Calculated properties

Calculations on Pt8ZnAl2 (space group No. 12) with DFT (r2SCAN) yield a mean Bader basin volume (Pt) of 18.0 Å³, a mean Bader basin volume (Zn) of 10.4 Å³ and a mean Bader basin volume (Al) of 4.6 Å³.
With r²SCAN+rVV10, we obtain for C18H10N2SSe (space group No. 31) a mean Bader basin volume (C) of 10.1 Å³, a mean Bader basin volume (H) of 6.4 Å³, a mean Bader basin volume (N) of 16.9 Å³, a mean Bader basin volume (Se) of 28.5 Å³ and a mean Bader basin volume (S) of 26.0 Å³.
Calculations on PdZn3 (space group No. 139) with DFT (r2SCAN) yield a mean Bader basin volume (Pd) of 17.7 Å³ and a mean Bader basin volume (Zn) of 12.6 Å³.
Calculations on YbPS4 (space group No. 142) with DFT (r2SCAN) yield a mean Bader basin volume (Yb) of 15.2 Å³, a mean Bader basin volume (P) of 9.7 Å³ and a mean Bader basin volume (S) of 27.9 Å³.